DFT results

Formula	Space group	System	Theory	Result	experiment
BaSrZrO<sub>4</sub>	P-42<sub>1</sub>m, no. 113	(001) facet	r2SCAN	ionization potential (IP) 3.8 eV	-
Cs<sub>2</sub>CaLa<sub>2</sub>Ti<sub>4</sub>O<sub>13</sub>	Cmc2<sub>1</sub>, no. 36	-	r2SCAN	average volume per atom 14 Å3/atom	-
plattnerite (PbO<sub>2</sub>)	-	-	r2SCAN+rVV10	E<sub>f</sub> -1.0 eV per atom	formation enthalpy -277.4 kJ/mol (plattnerite, 298.15 K)
Hf<sub>3</sub>HgB<sub>5</sub>	P-3m1, no. 164	-	r2SCAN	E<sub>f</sub> -0.9 eV per atom	-
Mg5Rh2Pd	Immm	(001) surface	r2SCAN	r²SCAN adsorption energy of CO -0.58 eV	-
Ti<sub>4</sub>C<sub>3</sub>As	P6<sub>3</sub>/mmc, no. 194	-	r2SCAN	energy above the convex hull of competing phases 2 meV per atom; electronic DOS g(E<sub>F</sub>) 0.46 per eV per atom	-
hexagonal SrNiO3	P63/mmc	-	r2SCAN	E<sub>f</sub> -1.9 eV per atom	-
CsKBa<sub>5</sub>Nb<sub>8</sub>O<sub>26</sub>	P4/mmm, no. 123	-	r2SCAN	shear modulus μ 38 GPa; Young's modulus (Y) 95 GPa	-
Sr<sub>2</sub>TaO<sub>3</sub>N	Immm, no. 71	-	r2SCAN	E<sub>f</sub> -2.7 eV per atom	-
Cu<sub>2</sub>CdSiSe<sub>2</sub>S<sub>2</sub>	C2, no. 5	(100) facet	r2SCAN+rVV10	E<sub>vac</sub> − E<sub>CBM</sub> (semilocal DFT) 3.83 eV; semilocal ionisation potential IP = E<sub>vac</sub> − E<sub>V</sub> 4.92 eV	-
YAlTe<sub>3</sub>	Cmc2<sub>1</sub>, no. 36	-	HSE06+D3	average volume per atom 32 Å3/atom	-
Sr<sub>4</sub>Al<sub>6</sub>O<sub>13</sub>	I-43m, no. 217	-	an estimate of Ce³⁺'s light (r2SCAN+U ΔSCF and a learned potential's force constants, scaled to measurement)	est. Ce(III) 5d-to-4f transition energy in emission 3.04 eV	-
CsSr<sub>3</sub>Cu<sub>11</sub>AuO<sub>16</sub>	C2/m, no. 12	-	HSE06	crystallographic density D<sub>x</sub> 5.49 g cm⁻³; energy above the convex hull of competing phases 55 meV per atom	-
V<sub>4</sub>Au<sub>2</sub>C<sub>3</sub>	C2/m, no. 12	-	r2SCAN	crystallographic density D<sub>x</sub> 10.09 g cm⁻³; energy above the convex hull of competing phases 4 meV per atom; cohesion energy 5.88 eV per atom; electronic DOS g(E<sub>F</sub>) 0.50 per eV per atom	-
Pd<sub>2</sub>AlTe	P4/nmm, no. 129	(001) facet	r2SCAN	surface energy per unit area 0.1 J/m^2	-
CuHgBeAlTe4	I-4	-	r2SCAN	average volume per atom 28 Å3/atom	-